{"formula": "HfTi4C5", "sg": "R-3m", "case": "+3% uniaxial strain along [11-20]", "xc": "PBEsol", "density of states within about 0.2 eV of the Fermi energy [states/eV per atom]": 0.157, "E_strained − E_unstrained [meV/atom]": 12.33, "uniaxial tensile stress (negative in compression) [GPa]": 12.47}
{"formula": "palladium monosilicide", "sg": "C2/m", "case": "in the NiSi lattice", "xc": "HSE06", "density of states within about 0.2 eV of the Fermi energy [states/eV per atom]": 0.181}
{"formula": "TiNi₄Au", "sg": "F4̄3m", "case": "external pressure of 7.5 GPa", "xc": "WC", "density of states within about 0.2 eV of the Fermi energy [states/eV per atom]": 0.631}
{"formula": "La₂Ag₂Cu", "sg": "C2/m", "xc": "r2SCAN+SOC", "density of states within about 0.2 eV of the Fermi energy [states/eV per atom]": 0.762}
{"formula": "Hf₂Pt₃Si₄", "sg": "P3̄m1", "xc": "SCAN", "density of states within about 0.2 eV of the Fermi energy [states/eV per atom]": 0.359}
{"formula": "NiCoPd₃Al", "sg": "P6̄m2", "xc": "LDA", "density of states within about 0.2 eV of the Fermi energy [states/eV per atom]": 1.124, "degree of spin polarisation around E_F [%]": -68.70, "largest local magnetic moment (spin contribution) [μ_B]": 1.831}
{"formula": "Co₃Pd₂", "sg": "P4/mmm", "case": "in the Co₃Ni₂ lattice", "xc": "r2SCAN", "density of states within about 0.2 eV of the Fermi energy [states/eV per atom]": 0.680, "degree of spin polarisation around E_F [%]": -63.02, "polycrystalline shear modulus in the Voigt-Reuss-Hill approximation [GPa]": 149.6, "E_VRH [GPa]": 400.8, "C11 [GPa]": 782.8, "C12 [GPa]": 187.6}
{"formula": "RuCo2AlC", "sg": "P4/mmm", "xc": "PBEsol+SOC", "density of states within about 0.2 eV of the Fermi energy [states/eV per atom]": 0.540, "largest local magnetic moment (spin contribution) [μ_B]": 0.445, "maximum on-site orbital magnetic moment (absolute value) [μ_B]": 0.005}